When randomly placed Ti atoms on Al sites in NiAl in Pm-3m (6.1 per 100 lattice sites, or 12% of the Al sites) is calculated with PBEsol, the typical distance from Ti to the nearest Ti is 3.67 Å, the typical distance from Ti to the nearest Al is 2.87 Å, the typical distance from Ti to the nearest Ni is 2.48 Å, the typical distance from Al to the nearest Al is 2.86 Å, the typical distance from Al to the nearest Ni is 2.48 Å and the typical distance from Ni to the nearest Ni is 2.85 Å.